First-principles data

Cl2 Nb1 S2 (space group #15) (temperature: 300) was studied in r²SCAN+rVV10, where its largest principal value of the lattice thermal conductivity tensor at room temperature from r²SCAN with van der Waals interactions equals 10.2 W/(m K), its isotropic average of the lattice thermal conductivity tensor at room temperature without isotopic disorder (phonon Boltzmann equation, r2SCAN meta-GGA) equals 6.39 W/(m K), its proportion of heat-carrying phonon scattering due to four-phonon interactions in an r2SCAN BTE calculation at room temperature equals 5 % and its r2SCAN BTE mean free path Λ$_{50}$ at 50% thermal conductivity accumulation at room temperature equals 53.4 nm.